Simulation summary

Calculations on an O atom (bonded to 1 In and 2 Ga; 2.29 Å from the defect) at interstitial H (charge +1; as a hydroxyl; nearest metals Ga at 2.3 Å, In at 2.5 Å, Ga at 2.5 Å, Zn at 2.6 Å and Ga at 2.7 Å) in amorphous InGaZnO4 (cooled at 270 K/ps) with r²SCAN (remark: not checked against measurements; a learned potential made the glass; without the cell's charged background, about 0.2 eV higher per unit of positive charge; with the core hole its sign may differ) yield an initial-state O 1s binding-energy shift (relative to its element's mean in the defect-free film) of 0.32 eV and an initial-state O 1s binding-energy shift (relative to the same atom without the defect) of 0.16 eV.

Calculations on an O atom (bonded to 3 In and 1 Ga; 3.12 Å from the defect) at an O vacancy holding two H (charge +2; as one H on metal and a hydroxyl; the missing O was bonded to 3 In and 1 Ga; nearest metals In at 2.2 Å, In at 2.2 Å, In at 2.3 Å, Ga at 2.4 Å and In at 3.1 Å) in amorphous In-Ga-Zn oxide (In:Ga:Zn = 4:1:1) with r²SCAN (remark: not checked against measurements; a learned potential made the glass; without the cell's charged background, about 0.2 eV higher per unit of positive charge; with the core hole its sign may differ) yield an initial-state O 1s binding-energy shift (relative to its element's mean in the defect-free film) of 0.30 eV and an initial-state O 1s binding-energy shift (relative to the same atom without the defect) of 0.00 eV.

With r²SCAN, we obtain for an O atom (bonded to 4 In; 3.59 Å from the defect) at interstitial H (charge -1; as a hydroxyl; nearest metals In at 2.7 Å, In at 2.7 Å, In at 2.7 Å, In at 2.8 Å and In at 2.9 Å) in indium gallium oxide (amorphous, 3 In per 1 Ga) (remark: not checked against measurements; a learned potential made the glass; it may ionize in a larger cell; metals trap two of the electrons, and in HSE06 such forms are almost never as stable as charge +1; without the cell's charged background, about 0.2 eV higher per unit of positive charge; with the core hole its sign may differ) an initial-state O 1s binding-energy shift (relative to its element's mean in the defect-free film) of -0.13 eV and an initial-state O 1s binding-energy shift (relative to the same atom without the defect) of -0.25 eV.

With r²SCAN, we obtain for an O atom (bonded to 2 In and 2 Ga; 3.72 Å from the defect) at an O vacancy (charge +2; the missing O was bonded to 2 In, 1 Ga and 1 Zn; nearest metals In at 2.2 Å, Ga at 2.3 Å, In at 2.3 Å, Zn at 2.9 Å and Zn at 3.4 Å) in amorphous indium gallium zinc oxide with an atomic ratio of In:Ga:Zn = 2:1:3 (remark: not checked against measurements; a learned potential made the glass; includes a lasting rearrangement of the glass; without the cell's charged background, about 0.2 eV higher per unit of positive charge; with the core hole its sign may differ) an initial-state O 1s binding-energy shift (relative to its element's mean in the defect-free film) of -0.21 eV and an initial-state O 1s binding-energy shift (relative to the same atom without the defect) of 0.00 eV.

Calculations on an O atom (bonded to 2 Ga and 1 Zn; 3.86 Å from the defect) at interstitial H (charge -1; as a hydroxyl; nearest metals Zn at 2.4 Å, Zn at 2.5 Å, In at 2.7 Å, Zn at 2.8 Å and Zn at 3.3 Å) in amorphous indium gallium zinc oxide with an atomic ratio of In:Ga:Zn = 1:1:2 with r²SCAN (remark: not checked against measurements; a learned potential made the glass; metals trap two of the electrons, and in HSE06 such forms are almost never as stable as charge +1; includes a lasting rearrangement of the glass; without the cell's charged background, about 0.2 eV higher per unit of positive charge; with the core hole its sign may differ) yield an initial-state O 1s binding-energy shift (relative to its element's mean in the defect-free film) of 0.00 eV and an initial-state O 1s binding-energy shift (relative to the same atom without the defect) of -0.07 eV.

Calculations on an O atom (bonded to 3 In and 2 Zn; 3.85 Å from the defect) at interstitial H (charge +1; as a hydroxyl; nearest metals Zn at 2.3 Å, In at 2.6 Å, In at 2.7 Å, In at 2.8 Å and In at 2.8 Å) in indium zinc oxide (amorphous, 2 In per 1 Zn) with r²SCAN (remark: not checked against measurements; a learned potential made the glass; without the cell's charged background, about 0.2 eV higher per unit of positive charge; with the core hole its sign may differ) yield an initial-state O 1s binding-energy shift (relative to its element's mean in the defect-free film) of -0.19 eV and an initial-state O 1s binding-energy shift (relative to the same atom without the defect) of 0.06 eV.

With r²SCAN, we obtain for an O atom (bonded to 1 In and 3 Zn; 2.82 Å from the defect) at interstitial H (charge -1; as a hydroxyl; nearest metals In at 2.4 Å, Zn at 2.5 Å, Zn at 2.6 Å, Zn at 2.8 Å and Zn at 2.9 Å) in indium zinc oxide (amorphous, 1 In per 3 Zn) (remark: not checked against measurements; a learned potential made the glass; it may ionize in a larger cell; metals trap two of the electrons, and in HSE06 such forms are almost never as stable as charge +1; includes a lasting rearrangement of the glass; without the cell's charged background, about 0.2 eV higher per unit of positive charge; with the core hole its sign may differ) an initial-state O 1s binding-energy shift (relative to its element's mean in the defect-free film) of -0.30 eV and an initial-state O 1s binding-energy shift (relative to the same atom without the defect) of 0.12 eV.

Calculations on an O atom (bonded to 1 In, 1 Ga and 1 Zn; 2.81 Å from the defect) at an O vacancy holding one H (charge +1; as H on metal; the missing O was bonded to 2 In, 1 Ga and 1 Zn; nearest metals Ga at 1.9 Å, Zn at 2.5 Å, In at 2.7 Å, In at 3.1 Å and In at 3.6 Å) in amorphous In-Ga-Zn oxide (In:Ga:Zn = 3:2:1) with r²SCAN (remark: not checked against measurements; a learned potential made the glass; without the cell's charged background, about 0.2 eV higher per unit of positive charge; with the core hole its sign may differ) yield an initial-state O 1s binding-energy shift (relative to its element's mean in the defect-free film) of -0.14 eV and an initial-state O 1s binding-energy shift (relative to the same atom without the defect) of -0.02 eV.

With r²SCAN, we obtain for an O atom (bonded to 3 Ga; 3.18 Å from the defect) at interstitial H (charge +1; as a hydroxyl; nearest metals Ga at 2.4 Å, Ga at 2.6 Å, Ga at 2.6 Å, Ga at 2.8 Å and Ga at 3.4 Å) in gallium zinc oxide (amorphous, 5 Ga per 1 Zn) (remark: not checked against measurements; a learned potential made the glass; includes a lasting rearrangement of the glass; without the cell's charged background, about 0.2 eV higher per unit of positive charge; with the core hole its sign may differ) an initial-state O 1s binding-energy shift (relative to its element's mean in the defect-free film) of -0.41 eV and an initial-state O 1s binding-energy shift (relative to the same atom without the defect) of 0.01 eV.

With r²SCAN, we obtain for an O atom (neighbours Ga at 1.84 Å (which has 4 O), Zn at 1.94 Å (4 O), Ga at 1.97 Å (5 O)) in amorphous indium gallium zinc oxide with an atomic ratio of In:Ga:Zn = 2:2:1 (quenched structure 2, no defects) (remark: not checked against measurements; a learned potential made the glass) an initial-state O 1s binding-energy shift (relative to its element's mean in the defect-free film) of -0.30 eV.

Calculations on an O atom (bonded to 2 In and 1 Ga; 2.96 Å from the defect) at interstitial H (charge -1; as H on metal; nearest metals In at 1.8 Å, In at 1.8 Å, In at 3.2 Å, In at 3.3 Å and In at 3.5 Å) in amorphous In-Ga-Zn oxide (In:Ga:Zn = 10:1:1) with r²SCAN (remark: not checked against measurements; a learned potential made the glass; usually not the lowest form at this charge; includes a lasting rearrangement of the glass; without the cell's charged background, about 0.2 eV higher per unit of positive charge; with the core hole its sign may differ) yield an initial-state O 1s binding-energy shift (relative to its element's mean in the defect-free film) of 0.16 eV and an initial-state O 1s binding-energy shift (relative to the same atom without the defect) of -0.02 eV.

With r²SCAN, we obtain for an O atom (bonded to 4 In; 3.93 Å from the defect) at interstitial H (charge -1; as a hydroxyl; nearest metals Zn at 2.4 Å, Zn at 2.5 Å, In at 2.5 Å, In at 2.9 Å and In at 3.3 Å) in amorphous In-Ga-Zn oxide (In:Ga:Zn = 5:1:3) (remark: not checked against measurements; a learned potential made the glass; it may ionize in a larger cell; metals trap two of the electrons, and in HSE06 such forms are almost never as stable as charge +1; includes a lasting rearrangement of the glass; without the cell's charged background, about 0.2 eV higher per unit of positive charge; with the core hole its sign may differ) an initial-state O 1s binding-energy shift (relative to its element's mean in the defect-free film) of 0.10 eV and an initial-state O 1s binding-energy shift (relative to the same atom without the defect) of 0.12 eV.